Zr3ZnO (Cmcm); r2SCAN; magnetization M 0.00 μB per atom
Ru1 Te2 Th3 (C2/m, monoclinic); r2SCAN+rVV10; magnetization M 0.00 μB per atom
Ba24 Mg1 O36 Sr11 (Pm, monoclinic); r2SCAN0; magnetization M 0.00 μB per atom
Rb2LiAsO4 (Cmc21); r2SCAN; magnetization M 0.00 μB per atom
Ba3Cu4As4 (C2/m); r2SCAN; magnetization M 0.00 μB per atom
C2 N2 Ta1 Zr3 (R3̄m, rhombohedral); r2SCAN; magnetization M 0.00 μB per atom
Cu1 K2 Nb1 Se4 (Fddd, orthorhombic); r2SCAN+rVV10; magnetization M 0.00 μB per atom
CaY15Si16 (Cmm2); r2SCAN; magnetization M 0.00 μB per atom
NaErP2S6 (P-1); r2SCAN+rVV10 (remark: 4f moments left out); magnetization M 0.00 μB per atom
Ge2 Hf2 Ni1 (C2/m, monoclinic); r2SCAN; magnetization M 0.00 μB per atom
CuIn5Te8 (P-42m); r2SCAN+rVV10; magnetization M 0.00 μB per atom
C2 Hf1 Ta2 (R3̄m, rhombohedral); r2SCAN; magnetization M 0.00 μB per atom